Simulation summary

- amorphous 2:2:1 indium-gallium-zinc oxide, O atom (bonded to 1 In, 1 Ga and 1 Zn; 3.48 Å from the defect) at interstitial H (charge -1; as a hydroxyl; nearest metals Zn at 2.5 Å, Ga at 2.5 Å, In at 2.8 Å, Zn at 2.8 Å and In at 3.0 Å): HSE06 on r2SCAN geometries (remark: such values missed their lab check; a learned potential made the glass; metals trap two of the electrons, and in HSE06 such forms are almost never as stable as charge +1) ¹⁷O quadrupole coupling constant (C_Q) 5.52 MHz
- one B atom filling a monovacancy 1.5 Å beneath the W(100) surface, B relaxes off the site: r2SCAN+rVV10 on rescaled rev-vdW-DF2 geometries (remark: the same calculation in rev-vdW-DF2 missed its lab check on pure metals) energy change on replacing one tungsten atom with boron drawn from gaseous BH3 less 3/2 H2, the removed atom going to solid tungsten -0.28 eV, ΔE_seg (this site minus the equivalent site at 4.6 Å depth) -2.51 eV
- (Y, Ta)-codoped t-Hf0.5Zr0.5O2 (P42/nmc) with dopants on 6.25% and 6.25% of cation sites, respectively, stress-free, one quasi-random Hf14Zr14Y2Ta2O64 cell: HSE06 (remark: not checked against measurements; the tetragonal cell is distorted, and is tetragonal only on average) calculated energy gap (counting any defect levels) 5.70 eV
- pristine Ru(0001), reaction C6H13S* + H2 → HexSH + H* at a full inhibitor layer of hexanethiol (bound by HexSH → C6H13S* + ½ H2; 5.7 per nm²), 1.57 nm² cell, gas at 10 Pa: transition-state theory on rev-vdW-DF2//r2SCAN+rVV10 (remark: r2SCAN+rVV10 missed its lab check on layers' densities and losses; a higher saddle may lie on the way; a lower path may exist; the loss may only thin the layer) log10 of the site-normalized net reaction rate in s⁻¹ at 150 °C, with competing channels neglected -14.9, log10 of the site-normalized net reaction rate in s⁻¹ at 250 °C, with competing channels neglected -10.3, log10 of the site-normalized net reaction rate in s⁻¹ at 350 °C, with competing channels neglected -7.2, log10 of the site-normalized net reaction rate in s⁻¹ at 450 °C, with competing channels neglected -5.1
- orthorhombic Nb7B6C3 [Cmmm], r2SCAN structure, axes a < c < b: r2SCAN + SOC + Boltzmann transport with a constant mean free path (remark: the same calculation in r2SCAN missed its lab check; so anisotropic that a polycrystal's value can lie far from the mean) normal Hall coefficient at 295 K (low field along a, negative for n-type conduction) -5.15 ×10⁻¹⁰ m³/C, ordinary Hall coefficient for B ∥ b and ωcτ ≪ 1 at 295 K (RH < 0 for electrons) -8.17 ×10⁻¹⁰ m³/C, 295 K low-field ordinary Hall coefficient (B along c, electrons negative, holes positive) -2.72 ×10⁻¹⁰ m³/C, orientation-averaged normal Hall coefficient at 295 K (low field, negative for n-type conduction) -5.35 ×10⁻¹⁰ m³/C
- two-atom system of uncharged Be and Kr in free space, lowest electronic state found, relative to the separate atoms: scalar-relativistic LDA (remark: not checked against measurements) energy relative to the separated atoms at R = 0.8 Å 87.64 eV, energy relative to the separated atoms at R = 0.9 Å 59.22 eV, energy relative to the separated atoms at R = 1 Å 39.96 eV, energy relative to the separated atoms at R = 1.1 Å 26.83 eV, energy relative to the separated atoms at R = 1.2 Å 17.99 eV, energy relative to the separated atoms at R = 1.3 Å 12.11 eV
- amorphous 3:1:1 indium-gallium-zinc oxide, O atom (neighbours Ga at 1.88 Å (which has 4 O), In at 2.13 Å (5 O), In at 2.20 Å (5 O), In at 2.59 Å (4 O); 2.74 Å from the defect) at an O vacancy (charge 0; the missing O was bonded to 2 In and 1 Zn; nearest metals In at 2.0 Å, Zn at 2.1 Å, In at 2.6 Å, In at 2.7 Å and Ga at 3.4 Å), 1 eV broadening, energy scale calibrated to ZnO's measured peak: LAK with a full core hole on r2SCAN geometries (remark: such values missed their lab check; a learned potential made the glass; it may ionize in a larger cell) rising-edge energy at 0.25 Mb in the O K-edge absorption spectrum 531.61 eV, normalized first moment of the O K-edge XAS spectrum over 528–548 eV 538.02 eV, O K-edge XAS peak position (1st of 3 peaks) 534.6 eV, energy of the 2nd of 3 peaks in the O K-edge XANES 538.2 eV, energy position of peak 3 of 3 in the O K-edge absorption spectrum 545.6 eV
- coherently strained V on Mg(0001): PBEsol (remark: the same calculation in r2SCAN+rVV10 missed its lab check on wetting) incremental formation energy per atom of layer 1 vs. unstrained bulk metal (negative values indicate wetting) 2.13 eV, surface energy change Δγ at 1 ML, with the film metal referenced to its bulk 3.92 J/m^2, first-monolayer subsurface energy relative to the surface overlayer, per atom (negative if burial is favoured) -0.53 eV
- acid dissociation [Ir(OH)3(H2O)3]⁺ ⇌ [Ir(OH)4(H2O)2] + H⁺ in water: ωB97M-V/SMD//B3LYP-D4 with no outer waters and a literature proton hydration energy (remark: this method missed its lab check; the method's mean absolute error on like measurements is 4.1 log units) acidity constant pK_a at 25 °C -0.9, standard reaction free energy ΔG° at 25 °C -4.9 kJ/mol
- a-Ga2O3, O atom (bonded to 3 Ga at 1.82 to 1.95 Å) (the lower in coupling of 2 such), defect-free, quenched sample 2: r2SCAN with semicore states (remark: such values missed their lab check; a learned potential made the glass) ¹⁷O quadrupole coupling constant (C_Q) 4.41 MHz
- the reaction SiH2Cl2* → SiH2Cl* + Cl* on Co/Si-terminated CoSi(100) precovered with 8.5 Cl per nm², 1.17 nm² cell: optB88-vdW//rev-vdW-DF2 (remark: not checked against measurements; the surface itself rearranges; it may split as it lands; the layer rearranges into a higher form than its reference, and a lower one may exist) reaction energy with each species adsorbed separately 1.85 eV
- two-atom system of uncharged Au and Bi in free space, lowest electronic state found, relative to the separate atoms: scalar-relativistic Hartree-Fock (remark: not checked against measurements; lacks spin-orbit coupling, which matters here) energy relative to the separated atoms at R = 1.2 Å 177.5 eV, energy relative to the separated atoms at R = 1.3 Å 116.7 eV, energy relative to the separated atoms at R = 1.4 Å 76.42 eV, energy relative to the separated atoms at R = 1.5 Å 49.65 eV, energy relative to the separated atoms at R = 1.6 Å 32.13 eV, energy relative to the separated atoms at R = 1.8 Å 13.06 eV